{"formula": "gamma-TiCu", "sg": "P4/nmm", "case": "+1.5% shear strain between [100] and [001]", "xc": "HISS", "remark": "without LO-TO splitting", "highest-frequency Γ mode without LO–TO splitting [cm-1]": 331}
{"formula": "GaInSe3", "sg": "P21/m, monoclinic", "xc": "rVV10", "remark": "without LO-TO splitting", "highest-frequency Γ mode without LO–TO splitting [cm-1]": 253}
{"formula": "AlNi2Pt", "sg": "I-4m2, tetragonal", "xc": "PBEsol", "remark": "without LO-TO splitting", "highest-frequency Γ mode without LO–TO splitting [cm-1]": 322}
{"formula": "NaGeCl3", "sg": "R3c, rhombohedral", "case": "+2.25% (0001) biaxial strain, out-of-plane dimension fixed", "xc": "PBEsol", "remark": "without LO-TO splitting", "highest-frequency Γ mode without LO–TO splitting [cm-1]": 295}
{"formula": "Ba3GeO5", "sg": "P-43m, cubic", "xc": "HSE12", "remark": "without LO-TO splitting", "highest-frequency Γ mode without LO–TO splitting [cm-1]": 771}
{"formula": "GaInTi6", "sg": "P-6m2, hexagonal", "xc": "r2SCAN", "remark": "without LO-TO splitting", "highest-frequency Γ mode without LO–TO splitting [cm-1]": 279}
{"formula": "AgGeP", "sg": "R3m, rhombohedral", "xc": "PBEsol", "remark": "without LO-TO splitting", "highest-frequency Γ mode without LO–TO splitting [cm-1]": 431}
{"formula": "Al3GaN4", "sg": "C2/m, monoclinic", "xc": "r2SCAN", "remark": "without LO-TO splitting", "highest-frequency Γ mode without LO–TO splitting [cm-1]": 751}
{"formula": "ZrAuCl6", "sg": "P-1", "case": "-3% biaxial strain in the (010) plane", "xc": "rVV10", "remark": "without LO-TO splitting", "highest-frequency Γ mode without LO–TO splitting [cm-1]": 334}
{"formula": "B2 FeCo", "case": "-1.2% isotropic strain within the (110) plane", "xc": "MACE-MPA-0 (machine-learned potential)", "remark": "without LO-TO splitting", "highest-frequency Γ mode without LO–TO splitting [cm-1]": 237}
{"formula": "Pt2Nb", "sg": "I4/mmm, tetragonal", "xc": "vdW-DF", "remark": "without LO-TO splitting", "highest-frequency Γ mode without LO–TO splitting [cm-1]": 159}
{"formula": "Ti2Bi", "sg": "I4/mmm", "xc": "HSE06", "remark": "without LO-TO splitting", "highest-frequency Γ mode without LO–TO splitting [cm-1]": 283}